First-principles data

r2SCAN+D3(BJ) gives a nitrogen dopant on an oxygen site (site 15 of 15) in Al<sub>10</sub>Ge<sub>2</sub>O<sub>19</sub> (space group Cmc2<sub>1</sub>) (substituted fraction x = 1/38) a net spin moment of the cell of 1 μB and a largest spin moment on one atom of 0.630 μB. DFT-PBEsol gives a neutral missing oxygen atom (site 1 of 7) in K<sub>2</sub>Cu<sub>3</sub>Ge<sub>5</sub>O<sub>14</sub> (space group P-1) (48-atom host supercell) a net spin moment of the cell of 4 μB and a largest spin moment on one atom of 0.613 μB. r2SCAN+D3(BJ)-ATM predicts that a hafnium dopant on a calcium site in fluorite CaF<sub>2</sub> (substituted fraction x = 1/8) has a net spin moment of the cell of 2 μB and a largest spin moment on one atom of 0.984 μB. DFT-r2SCAN gives a silver dopant on a zinc site in Mg<sub>5</sub>ZnO<sub>6</sub> (space group P4/mmm) (substituted fraction x = 1/4) (remark: doubtful: the moment doesn't fit the electron count, so bands are partly filled on this k-mesh) a net spin moment of the cell of 0.750 μB and a largest spin moment on one atom of 0.288 μB. DFT-PBEsol predicts that a bismuth dopant on a tellurium site (site 2 of 3) in Zn<sub>3</sub>SeTe<sub>2</sub> (space group Pmm2) (substituted fraction x = 1/8) (remark: doubtful) has a net spin moment of the cell of 0.223 μB and a largest spin moment on one atom of 0.048 μB. r2SCAN+rVV10 gives a vanadium dopant on an arsenic site (3-fold site) in As<sub>2</sub>Se<sub>3</sub> (space group C2/m) (substituted fraction x = 1/12) a net spin moment of the cell of 2 μB and a largest spin moment on one atom of 1.925 μB. LDA+U gives Cr substituting for Ge in GeCu2O4 (space group C2/c) (1 in 4) a net spin moment of the cell of 1.998 μB and a largest spin moment on one atom of 1.859 μB. DFT-r2SCAN predicts that a neutral missing nickel atom in Mg<sub>2</sub>Rh<sub>5</sub>NiB<sub>2</sub> (space group P4/mbm) (40-atom host supercell) (remark: doubtful) has a net spin moment of the cell of 3.853 μB. vdW-DF-C09 predicts that a neutral Cl interstitial in RbLiCl2 (space group P4/nmm) (32-atom cell) has a net spin moment of the cell of 1 μB and a largest spin moment on one atom of 0.474 μB. DFT-r2SCAN predicts that a calcium dopant on an indium site in thortveitite-type In<sub>2</sub>Ge<sub>2</sub>O<sub>7</sub> (space group C2/m) (substituted fraction x = 1/6) has a net spin moment of the cell of 1 μB and a largest spin moment on one atom of 0.391 μB. DFT-HSE06 predicts that a chlorine dopant on a nitrogen site in Mn<sub>7</sub>PdN<sub>2</sub> (space group P4/mmm) (substituted fraction x = 1/8) (remark: doubtful) has a net spin moment of the cell of 107.2 μB. MS1 predicts that neutral iron on the tin site in TaMnFeSn (space group F-43m) (32-atom host supercell) (remark: doubtful: the moment doesn't fit the electron count, so bands are partly filled on this k-mesh) has a net spin moment of the cell of 32.58 μB and a largest spin moment on one atom of 2.625 μB. optB86b-vdW predicts that a silicon dopant on an arsenic site in ordered CsSrP<sub>0.5</sub>As<sub>0.5</sub> (space group P4mm) (Si doping level: 25%) has a net spin moment of the cell of 1 μB. r2SCAN+rVV10 predicts that a neutral missing chlorine atom in ReOCl<sub>4</sub> (space group I4) (30-atom host supercell) has a net spin moment of the cell of 6 μB. WC predicts that Ba substituting for K in KFeFCl2 (space group P4/mmm) (1 in 6) (remark: doubtful) has a net spin moment of the cell of 0.000 μB and a largest spin moment on one atom of 3.428 μB. r2SCAN+D3(BJ)-ATM gives a vanadium dopant on a zirconium site (site 3 of 3) in ordered Hf<sub>0.25</sub>Zr<sub>0.75</sub>S<sub>1.5</sub>Se<sub>0.5</sub> (space group P2/m) (substituted fraction x = 1/6) a net spin moment of the cell of 1 μB and a largest spin moment on one atom of 1.320 μB. DFT-r2SCAN predicts that a gallium dopant on a tin site in SrSnF<sub>6</sub> (space group Fm-3m) (substituted fraction x = 1/4) has a net spin moment of the cell of 1 μB and a largest spin moment on one atom of 0.163 μB. DFT-PBEsol predicts that a rhodium dopant on a tungsten site in α-WO<sub>3</sub> (space group P4/ncc) (substituted fraction x = 1/8) (remark: doubtful: the moment doesn't fit the electron count, so bands are partly filled on this k-mesh) has a net spin moment of the cell of 2.778 μB and a largest spin moment on one atom of 0.897 μB. r2SCAN+D3(BJ) gives a nitrogen dopant on an oxygen site in Ca<sub>4</sub>OCl<sub>6</sub> (space group P6<sub>3</sub>mc) (substituted fraction x = 1/4) a net spin moment of the cell of 1 μB and a largest spin moment on one atom of 0.791 μB. DFT (LDA) gives a neutral Zn vacancy (site 1 of 2) in CdZnS2 (space group Pmm2) (24-atom cell) (remark: doubtful: the moment doesn't fit the electron count, so bands are partly filled on this k-mesh) a net spin moment of the cell of 1.339 μB and a largest spin moment on one atom of 0.300 μB. r2SCAN+D3(BJ) gives P substituting for S (site 2 of 3) in Sr2ZnS3 (space group Pnma) (1 in 24) a net spin moment of the cell of 1 μB and a largest spin moment on one atom of 0.419 μB. LAK gives N substituting for O (5-fold site) in Ca6TiO8 (space group Fm-3m) (12.5% N) a net spin moment of the cell of 1 μB. TM predicts that a bismuth dopant on a sulfur site in CsGdS<sub>2</sub> (space group P6<sub>3</sub>/mmc) (substituted fraction x = 1/16) (remark: doubtful: the cell isn't fully relaxed) has a net spin moment of the cell of 55.22 μB and a largest spin moment on one atom of 6.756 μB. DFT-PBEsol predicts that a Se-for-Cl substitution (SeCl) in cubic Fr2PtCl6 (space group Fm-3m) (1 in 24) has a net spin moment of the cell of 1 μB and a largest spin moment on one atom of 0.488 μB. SCAN+rVV10 predicts that a neutral missing antimony atom (site 3 of 3) in GaAl<sub>5</sub>As<sub>3</sub>Sb<sub>3</sub> (space group Cm) (24-atom host supercell) (remark: doubtful: the moment doesn't fit the electron count, so bands are partly filled on this k-mesh) has a net spin moment of the cell of 0.778 μB and a largest spin moment on one atom of 0.066 μB. AM05 predicts that a tin dopant on an antimony site (site 1 of 2) in FrRbSb<sub>3</sub> (space group Fmmm) (substituted fraction x = 1/18) (remark: doubtful: the moment doesn't fit the electron count, so bands are partly filled on this k-mesh) has a net spin moment of the cell of 0.736 μB and a largest spin moment on one atom of 0.108 μB. DFT-HSE06 predicts that a gallium dopant on a boron site (7-fold site) in FeB<sub>4</sub> (space group P6<sub>3</sub>/mmc) (substituted fraction x = 1/32) (remark: doubtful) has a net spin moment of the cell of 16.32 μB and a largest spin moment on one atom of 2.553 μB. DFT-r2SCAN predicts that a hafnium dopant on a vanadium site in Ca<sub>3</sub>V<sub>2</sub>O<sub>8</sub> (space group C2/m) (substituted fraction x = 1/8) has a net spin moment of the cell of 1 μB and a largest spin moment on one atom of 0.660 μB. N12 gives a tellurium dopant on an iodine site in a sheet of RhClI<sub>2</sub> (substituted fraction x = 1/16) a net spin moment of the cell of 1 μB and a largest spin moment on one atom of 0.325 μB. DFT-PBEsol gives a fluorine dopant on an oxygen site (next to 2 Sc) in La<sub>3</sub>ScO<sub>6</sub> (space group Amm2) (substituted fraction x = 1/18) a net spin moment of the cell of 1 μB and a largest spin moment on one atom of 0.067 μB. r2SCAN+D3(BJ) predicts that a neutral Br vacancy (site 1 of 3) in K2CuBr3 (space group Pnma) (48-atom cell) has a net spin moment of the cell of 1 μB and a largest spin moment on one atom of 0.177 μB. r2SCAN+rVV10 predicts that the neutral xenon interstitial in Y<sub>2</sub>NiF<sub>8</sub> (space group C2/m) (33-atom host supercell) has a net spin moment of the cell of 6 μB and a largest spin moment on one atom of 1.754 μB.